An In atom (bonded to 6 O; 2.59 Å from the defect) at interstitial H (charge +1; as a hydroxyl; nearest metals In at 2.5 Å, In at 2.6 Å, In at 2.7 Å, In at 2.8 Å and Zn at 2.9 Å) in a-InZnO (In:Zn = 5:1) was studied in LAK on r2SCAN geometries (remark: such values missed their lab check, which had only other elements; a learned potential made the glass), where its QCC C_Q for In-115 equals 100 MHz.
Within HSE06 on r2SCAN geometries, an In atom (bonded to 4 O and 1 H; to 5 O without the defect; 1.88 Å from the defect) at interstitial H (charge -1; as H on metal; nearest metals Ga at 1.8 Å, In at 1.9 Å, Zn at 3.0 Å, In at 3.4 Å and In at 3.4 Å) in In-Ga-Zn oxide (amorphous, 3:1:1 metal atomic ratio) (remark: such values missed their lab check, which had only other elements; a learned potential made the glass; usually not the lowest form at this charge; the sign means little, as η is near 1) is found to have a QCC C_Q for In-115 of -222 MHz.
An In atom (bonded to 5 O; to 6 O without the defect; 2.59 Å from the defect) at an O vacancy with one H 3.6 Å away (charge -1; as H on metal; the missing O was bonded to 3 In and 1 Ga; the metals nearest to the vacant site are Ga at 1.3 Å, In at 1.7 Å, In at 2.6 Å, In at 2.6 Å and In at 3.7 Å) in amorphous In-Ga oxide (In:Ga = 3:1) was studied in r2SCAN (remark: such values missed their lab check, which had only other elements; a learned potential made the glass; metals trap two of the electrons, and in HSE06 such forms are almost never as stable as charge +1), where its QCC C_Q for In-115 equals -149 MHz and its asymmetry ηQ of the quadrupole coupling tensor equals 0.85.
An In atom (bonded to 6 O; 3.41 Å from the defect) at an O vacancy holding one H (charge -1; as H on metal; the missing O was bonded to 2 In and 1 Ga; nearest metals Ga at 1.5 Å, In at 2.0 Å, In at 2.6 Å, In at 3.2 Å and Ga at 3.2 Å) in a-InGaO (In:Ga = 2:1) was studied in LAK on r2SCAN geometries (remark: such values missed their lab check, which had only other elements; a learned potential made the glass; it may ionize in a larger cell; metals trap two of the electrons, and in HSE06 such forms are almost never as stable as charge +1; the sign means little, as η is near 1), where its QCC C_Q for In-115 equals -184 MHz.
Within HSE06 on r2SCAN geometries, an In atom (bonded to 4 O and 1 H; to 6 O without the defect; 1.94 Å from the defect) at an O vacancy holding two H (charge +2; as one H on metal and a hydroxyl; the missing O was bonded to 2 In and 1 Ga; nearest metals In at 2.0 Å, In at 2.1 Å, Ga at 2.8 Å, Ga at 3.0 Å and Ga at 3.4 Å) in In-Ga-Zn oxide (amorphous, 3:2:1 metal atomic ratio) (remark: such values missed their lab check, which had only other elements; a learned potential made the glass) is found to have a QCC C_Q for In-115 of 367 MHz.
An In atom (bonded to 5 O; to 6 O without the defect; 2.80 Å from the defect) at an O vacancy holding two H (charge +2; as one H on metal and a hydroxyl; the missing O was bonded to 3 In and 1 Zn; nearest metals Zn at 1.8 Å, In at 2.2 Å, In at 2.3 Å, In at 2.8 Å and In at 3.0 Å) in amorphous In-Zn oxide (In:Zn = 1:1) was studied in LAK on r2SCAN geometries (remark: such values missed their lab check, which had only other elements; a learned potential made the glass), where its QCC C_Q for In-115 equals 154 MHz.
An In atom (bonded to 6 O; 3.54 Å from the defect) at an O vacancy (charge +2; the missing O was bonded to 3 In and 1 Zn; nearest metals Zn at 2.1 Å, In at 2.2 Å, In at 2.4 Å, In at 2.6 Å and In at 3.5 Å) in In-Ga-Zn oxide (amorphous, 2:1:3 metal atomic ratio) was studied in LAK on r2SCAN geometries (remark: such values missed their lab check, which had only other elements; a learned potential made the glass; includes a lasting rearrangement of the glass), where its QCC C_Q for In-115 equals -214 MHz.
Within HSE06 on r2SCAN geometries, an In atom (bonded to 5 O and 1 H; to 6 O without the defect; 1.84 Å from the defect) at interstitial H (charge -1; as H on metal; nearest metals Zn at 1.8 Å, In at 1.8 Å, Zn at 3.2 Å, Ga at 3.4 Å and Ga at 3.7 Å) in In-Ga-Zn oxide (amorphous, 4:1:1 metal atomic ratio) (remark: such values missed their lab check, which had only other elements; a learned potential made the glass; usually not the lowest form at this charge; includes a lasting rearrangement of the glass) is found to have a QCC C_Q for In-115 of 200 MHz.
Within HSE06 on r2SCAN geometries, an In atom (with a share of the trapped electrons; neighbours O at 2.14, 2.23 and 2.24 Å; nearest metal In at 2.93 Å; 2.0 Å from the defect) at an O vacancy with one H 3.7 Å away (charge -1; as H on metal; the missing O was bonded to 1 In and 2 Ga; the metals nearest to the vacant site are In at 1.5 Å, In at 2.0 Å, In at 2.4 Å, In at 3.3 Å and Ga at 3.3 Å) in a-InGaO (In:Ga = 1:1) (remark: such values missed their lab check, which had only other elements; a learned potential made the glass; it may ionize in a larger cell; metals trap two of the electrons, and in HSE06 such forms are almost never as stable as charge +1) is found to have a QCC C_Q for In-115 of -275 MHz and an asymmetry ηQ of the quadrupole coupling tensor of 0.23.
An In atom (bonded to 5 O at 2.04 to 2.17 Å) in In-Ga-Zn oxide (amorphous, 1:3:2 metal atomic ratio) (undefected host, quenched structure no. 6) was studied in r2SCAN (remark: such values missed their lab check, which had only other elements; a learned potential made the glass), where its QCC C_Q for In-115 equals 284 MHz and its asymmetry ηQ of the quadrupole coupling tensor equals 0.44.
Within HSE06 on r2SCAN geometries, an In atom (bonded to 6 O at 2.06 to 2.33 Å) (the higher in coupling of 2 such) in a-InZnO (In:Zn = 2:1) (undefected host, quenched structure no. 6) (remark: such values missed their lab check, which had only other elements; a learned potential made the glass; the sign means little, as η is near 1) is found to have a QCC C_Q for In-115 of -178 MHz.
Within LAK on r2SCAN geometries, an In atom (bonded to 5 O; 3.81 Å from the defect) at interstitial H (charge +1; as a hydroxyl; nearest metals Ga at 2.3 Å, Zn at 2.5 Å, In at 2.6 Å, Ga at 3.0 Å and In at 3.2 Å) in In-Ga-Zn oxide (amorphous, 2:3:1 metal atomic ratio) (remark: such values missed their lab check, which had only other elements; a learned potential made the glass) is found to have a QCC C_Q for In-115 of 297 MHz.